Simulation summary

A randomly substituted solid solution of CdSn₀.₉Ge₀.₁As₂ [I4̄2d, No. 122] was studied in DFT-HSE06, where its theoretical electronic band gap equals 0.29 eV.

the Al₀.₈Lu₀.₂O₁.₅/Si interface was studied in DFT-r2SCAN (remark: a learned potential made the glass; this method failed its lab check), where its insulator density equals 4.456 g/cm3 and its ε∞ of the gate dielectric equals 2.887.

Within HSE06 with spin–orbit coupling, electrons as charge carriers in Rb₂P₃ [Fmmm, No. 69] is found to have a 900 K Seebeck coefficient when doped to 1e+18 carriers per cubic centimeter of -683 uV/K, a 900 K Seebeck coefficient when doped to 1e+19 carriers per cubic centimeter of -487 uV/K, a 900 K Seebeck coefficient when doped to 1e+20 carriers per cubic centimeter of -297 uV/K and a 900 K Seebeck coefficient when doped to 1e+21 carriers per cubic centimeter of -140 uV/K.

Within DFT-r2SCAN, Sr2Pt3AuAl4 [P-4m2] is found to have a principal EFG component Vzz at the Au site of 18.8 ×10²¹ V/m² and an asymmetry parameter η of the Au EFG tensor of 0.00.